{"formula": "copper selenide CuSe2", "sg": "#166", "case": "without spin polarization", "xc": "r2SCAN+rVV10", "density [g/cm³]": 6.02, "cohesive energy [eV/atom]": 3.29, "states at Fermi level [per eV per atom]": 0.45}
{"formula": "AsB6K2Si", "sg": "#166", "xc": "DFT-r2SCAN", "density [g/cm³]": 2.52, "energy above competing phases [meV/atom]": 97, "cohesive energy [eV/atom]": 4.77}
{"formula": "gallium titanium oxide Ga2TiO2", "sg": "#8", "xc": "DFT-r2SCAN", "density [g/cm³]": 4.83, "energy above competing phases [meV/atom]": 107, "cohesive energy [eV/atom]": 5.10, "states at Fermi level [per eV per atom]": 0.26}
{"formula": "lithium indium oxide Li4InO2", "sg": "#164", "xc": "DFT-r2SCAN", "density [g/cm³]": 3.89, "energy above competing phases [meV/atom]": 12, "cohesive energy [eV/atom]": 3.74, "states at Fermi level [per eV per atom]": 0.06}
{"formula": "platinum gallium tantalum telluride PtGaTaTe5", "sg": "#12", "xc": "r2SCAN+rVV10", "density [g/cm³]": 8.18, "energy above competing phases [meV/atom]": 51, "cohesive energy [eV/atom]": 4.13, "states at Fermi level [per eV per atom]": 0.23}
{"formula": "CrNiSi", "sg": "Pnma", "xc": "DFT-r2SCAN", "density [g/cm³]": 6.25, "energy above competing phases [meV/atom]": -62, "cohesive energy [eV/atom]": 4.69, "states at Fermi level [per eV per atom]": 0.45}
{"formula": "Cu2HgO4", "sg": "P-1", "xc": "r2SCAN+rVV10", "density [g/cm³]": 7.31, "cohesive energy [eV/atom]": 3.43}
{"formula": "CaLa2IrO6", "sg": "C2/m", "xc": "DFT-r2SCAN", "density [g/cm³]": 7.33, "energy above competing phases [meV/atom]": 41, "cohesive energy [eV/atom]": 6.18, "states at Fermi level [per eV per atom]": 0.13}
{"formula": "CuGeO3", "sg": "#14", "xc": "r2SCAN+U", "density [g/cm³]": 5.98, "energy above competing phases [meV/atom]": 61, "experiment": "CuGeO3 (Pmma): density = 5.11 g/cm³"}
{"formula": "ORhSe", "sg": "#45", "xc": "r2SCAN+rVV10", "density [g/cm³]": 7.72, "energy above competing phases [meV/atom]": 165, "cohesive energy [eV/atom]": 4.39, "states at Fermi level [per eV per atom]": 0.49}
{"formula": "bismuth nickel oxide Bi3NiO6", "sg": "#1", "xc": "r2SCAN+U+rVV10", "density [g/cm³]": 8.60, "energy above competing phases [meV/atom]": 41}
{"formula": "tantalum silver silicide Ta3AgSi", "sg": "#11", "xc": "DFT-r2SCAN", "density [g/cm³]": 13.39, "energy above competing phases [meV/atom]": 84, "cohesive energy [eV/atom]": 6.58, "states at Fermi level [per eV per atom]": 0.39}
{"formula": "zirconium silicide ZrSi6", "sg": "#141", "xc": "DFT-r2SCAN", "density [g/cm³]": 3.28, "energy above competing phases [meV/atom]": 322, "cohesive energy [eV/atom]": 4.77, "states at Fermi level [per eV per atom]": 0.53}
{"formula": "MgWMo2Se6", "sg": "P-1", "xc": "r2SCAN+rVV10", "density [g/cm³]": 7.13, "energy above competing phases [meV/atom]": 87, "cohesive energy [eV/atom]": 4.59}
{"formula": "LiTiO2", "sg": "C2/m", "xc": "DFT-PBEsol", "density [g/cm³]": 4.16, "energy above competing phases [meV/atom]": 18, "states at Fermi level [per eV per atom]": 0.32, "experiment": "LiTiO2 (Fm-3m): density = 3.8 g/cm³ (powder, cubic, disordered Li and Ti)"}
{"formula": "nickel silicide NiSi3", "sg": "#64", "xc": "DFT-r2SCAN", "density [g/cm³]": 4.55, "energy above competing phases [meV/atom]": 226, "cohesive energy [eV/atom]": 4.70, "states at Fermi level [per eV per atom]": 0.27}
{"formula": "CaO6P2Ti", "sg": "#4", "xc": "r2SCAN+U", "density [g/cm³]": 3.15, "energy above competing phases [meV/atom]": 98}
{"formula": "As2Se4Zr3", "sg": "#71", "xc": "r2SCAN+D4", "density [g/cm³]": 6.54, "energy above competing phases [meV/atom]": 23, "states at Fermi level [per eV per atom]": 0.22}
{"formula": "sodium gold hafnium oxide NaAuHfO3", "sg": "#2", "xc": "DFT-r2SCAN", "density [g/cm³]": 8.39, "energy above competing phases [meV/atom]": 80, "cohesive energy [eV/atom]": 5.57}
{"formula": "yttrium cobalt selenide Y2Co2Se5", "sg": "#115", "xc": "r2SCAN+rVV10", "density [g/cm³]": 5.46, "energy above competing phases [meV/atom]": 45, "cohesive energy [eV/atom]": 4.88}
{"formula": "CO2Ti2", "sg": "#11", "xc": "r2SCAN+rVV10", "density [g/cm³]": 4.43, "energy above competing phases [meV/atom]": 100, "cohesive energy [eV/atom]": 7.00, "states at Fermi level [per eV per atom]": 0.06}
{"formula": "P2S6Sn", "sg": "#146", "xc": "DFT-r2SCAN", "density [g/cm³]": 2.87, "energy above competing phases [meV/atom]": -39, "cohesive energy [eV/atom]": 3.45}
{"formula": "calcium manganese titanium nitride CaMnTiN3", "sg": "#12", "xc": "DFT-r2SCAN", "density [g/cm³]": 4.43, "energy above competing phases [meV/atom]": -11, "cohesive energy [eV/atom]": 5.36}
{"formula": "strontium niobium oxide SrNb2O5", "sg": "#38", "xc": "DFT-r2SCAN", "density [g/cm³]": 5.40, "energy above competing phases [meV/atom]": 41, "cohesive energy [eV/atom]": 6.59, "states at Fermi level [per eV per atom]": 0.15}
{"formula": "B3H11Li2", "sg": "#1", "xc": "DFT-r2SCAN", "density [g/cm³]": 0.72, "energy above competing phases [meV/atom]": 39, "cohesive energy [eV/atom]": 3.23}
{"formula": "CuCoSe2", "sg": "I-42d", "xc": "r2SCAN+rVV10", "density [g/cm³]": 5.83, "cohesive energy [eV/atom]": 3.85, "states at Fermi level [per eV per atom]": 0.633}
{"formula": "CrMoF7", "sg": "P-1", "xc": "r2SCAN+U+rVV10", "density [g/cm³]": 4.16, "energy above competing phases [meV/atom]": 7}
{"formula": "BO6PdTa", "sg": "#2", "xc": "DFT-r2SCAN", "density [g/cm³]": 7.20, "energy above competing phases [meV/atom]": 44, "cohesive energy [eV/atom]": 5.98}
{"formula": "tantalum nickel iridium selenide Ta4Ni7Ir7Se2", "sg": "#71", "xc": "r2SCAN+rVV10", "density [g/cm³]": 14.98, "cohesive energy [eV/atom]": 6.84, "states at Fermi level [per eV per atom]": 0.508}
{"formula": "bismuth nickel titanium oxide BiNi2TiO6", "sg": "#19", "xc": "r2SCAN+U+rVV10", "density [g/cm³]": 7.10, "energy above competing phases [meV/atom]": 52}
{"formula": "lithium calcium phosphide LiCaP", "sg": "#189", "xc": "DFT-r2SCAN", "density [g/cm³]": 2.23, "energy above competing phases [meV/atom]": 7, "cohesive energy [eV/atom]": 3.55}
{"formula": "barium silver zinc oxide BaAgZnO3", "sg": "#14", "xc": "DFT-r2SCAN", "density [g/cm³]": 6.10, "energy above competing phases [meV/atom]": 91, "cohesive energy [eV/atom]": 4.02}